Calculated properties

1. 4H-SiC (space group P6_3mc), Ti_Si, 4H polytype, charge -1, spin 1/2, on the quasi-cubic site of Si, about C1 symmetry, nucleus: C with 3 Si at 1.84 to 1.85 Å and 1 Ti at 2.12 Å, 2.12 Å from the atom with the most spin: DFT-HSE06 (remark: not fully relaxed; sensitive to the k-mesh) isotropic ¹³C hyperfine coupling constant -14.0 MHz, dipolar ¹³C hyperfine coupling constant T (A∥ = a_iso + 2T) -0.84 MHz, spin density integrated over the atom's Voronoi cell 0.016 electrons, PAW-sphere s spin population of the atom -0.002 electrons, local p-channel spin population (PAW-sphere projection) -0.008 electrons
2. gas-phase IrH(CO)4 fragmenting into Ir(CO)4 and atomic hydrogen: r²SCAN-D4//ωB97X-D3(BJ) (remark: not checked against measurements) bond dissociation energy (BDE) at 0 K 3.03 eV
3. HfF4 adsorbed on β-Si3N4(0001) with 6.0 NH2 and 6.0 NH per nm², coverage 0.67 per nm², intact: r²SCAN+rVV10 net charge of the adsorbed species by Bader partitioning -0.18 e, vacuum level shift ΔE_vac due to adsorption 1.07 eV
4. rutile TiO2, (111) film at +2% biaxial strain, space group C2: DD-PBE0 on r²SCAN+rVV10 geometries (remark: not checked against measurements; functionals give different space groups) computed band gap 3.09 eV
5. WO⁺ formation via neutral loss of NH2 from WO(NH2)⁺ in the gas phase: ωB97M-V//ωB97X-D3(BJ) (remark: not checked against measurements; a ground state's spin is unsure) dissociation energy at 0 K 4.21 eV
6. a-Al2O3/a-In3GaZn2O8 interface with a nearby oxygen vacancy, 0.4 Å into the amorphous Al2O3 from interface 2, total charge +1, reaction: H in the O vacancy → the vacancy + H on a nearby anion: HISS + transition-state theory with a kT/h prefactor (remark: one path at one site in one model; not checked against measurements) log10 k_f (k_f in s⁻¹, ZPE-corrected) at 125 °C -8.6, log10 k_f (k_f in s⁻¹, ZPE-corrected) at 400 °C 0.4
7. Al(Me-amd)(CH3)2 adsorbed on Al-terminated θ-CuAl2(001), Me-amd: N,N'-dimethylacetamidinate: rev-vdW-DF2 (remark: this method missed its lab check; some starts fell apart, so it may be short-lived) surface binding energy of the adsorbate, E_b (negative if bound) -1.77 eV, formation energy relative to Al(s), CH4(g), NH3(g) and H2(g) 2.82 eV
8. Si(001) with an overlayer of HfO2, Si dangling bond (backed by two Si and one O) (charge +1; 1.1 Å into the Si from the interface; nearest its centre are Si at 0.0 Å, O at 1.6 Å and Si at 2.3 Å) in a stack: PBEsol on HSE06 geometries (remark: atoms' shifts narrowly missed their lab check; one small model of the interface) defect-induced Si 2p BE shift without final-state effects (one atom 4.1 Å from the defect center, higher signed value of the 2 site types there) 0.32 eV, defect-induced O 1s core-level binding-energy shift without final-state effects, for an individual atom 4.1 Å from the defect centre 0.25 eV, defect-induced Si 2p core-level binding-energy shift without final-state effects, for an individual atom 4.2 Å from the defect centre 0.22 eV